{"formula": "chd adsorbed on Rh(111) precovered with 9.9 F per nm²", "case": "1.01 nm² cell, chd: 1,3-cyclohexadiene", "xc": "rev-vdW-DF2", "remark": "this method missed its lab check on clean surfaces", "ΔE_ads (negative for stable adsorption) [eV]": -2.63, "change in E_ads with respect to the pristine surface (positive = less strongly bound) [eV]": -0.23}
{"formula": "a Ge dangling bond (backed by two Ge and one O) near the interface of SiO2 on Ge(001)", "case": "0.6 Å into the Ge from interface 1, total charge 0, reaction: Ge• + HCl → Ge-Cl + H", "xc": "HISS", "remark": "one path at one site in one model; the released atom ends up bonded, not free; an end point may not be fully relaxed; may include a change elsewhere in the stack; the path dips below its start; not checked against measurements", "energy of the initial state with respect to the neutral dangling bond plus free HCl [eV]": 0.57}
{"formula": "MoP", "sg": "P-6m2", "case": "WC-type structure, in shear on (10-10) along [-12-10], other stresses relaxed", "xc": "r2SCAN", "G (small strain) [GPa]": 122}
{"formula": "the aqueous cleavage of the In-As bond of In(OH)2(H2O)-AsH2 (a cluster model of InAs) by HF", "case": "1 further explicit water, etchant at 1 mol/L, a path on which the metal first binds the new group", "xc": "PBE0-D3(BJ)/SMD//B3LYP-D4", "remark": "this method missed its lab check; includes the metal's uptake of water; the metal may hold too few waters", "Gibbs energy ΔG of the post-reactive complex relative to the reactants at infinite separation (25 °C) [kJ mol⁻¹]": 37.2}
{"formula": "the reaction CuI* → Cu* + I* on Al-terminated θ-CuAl2(001) precovered with 3.4 CH3CH(CH2)CH3 per nm²", "case": "1.46 nm² cell", "xc": "r2SCAN+rVV10//rev-vdW-DF2", "remark": "this method puts whole depositions too far uphill; the surface itself rearranges", "reaction energy at infinite separation of the adsorbed species [eV]": -0.30}
{"formula": "clean InP(110) surface", "case": "F atom (in F5W; bonded to W; F-W 1.88 Å) of the adsorbed product of the step WF6 → WF5* + F*, areal coverage of 0.68 per square nanometer", "xc": "r2SCAN on r2SCAN+rVV10 geometries", "remark": "the product may have lower forms", "initial-state Bader charge of F (no core hole) [e]": -0.59}
{"formula": "As vacancy near the pseudomorphic Al₀.₂₅Ga₀.₇₅As/GaAs(001) interface", "case": "distance into Al₀.₂₅Ga₀.₇₅As from interface 1: 5.0 Å, first coordination shell of 1 Al and 3 Ga", "xc": "HSE06", "remark": "one site in one model; includes a wider rearrangement of the stack; this method missed its lab check", "defect effective U parameter centered on charge state +1 [eV]": 1.04, "defect effective U parameter centered on charge state 0 [eV]": -0.09}
{"formula": "reaction Ir(EtCp)(chd)* → Ir(cyclo[CH2CHCHCHCHCH])(EtCp)* + H* on Ir(111) precovered with 5.0 O per nm²", "case": "1.61 nm² cell, chd: 1,3-cyclohexadiene", "xc": "optB88-vdW//rev-vdW-DF2", "remark": "the same calculation in rev-vdW-DF2 missed its lab check on clean surfaces' barriers; any barrier to entering the layer is left out", "E_a,app (from the gas-phase reactant) [eV]": -0.98}